Calculated properties

compound	system	functional	mean distance from H to 2 Zr neighbours (for the defect's H) [Å]	net spin moment [μB]
m-zirconium dioxide	substitutional hafnium impurity at the zirconium site complexed with an interstitial hydrogen atom, C1-symmetric defect with net charge -1	r2SCAN	2.008	0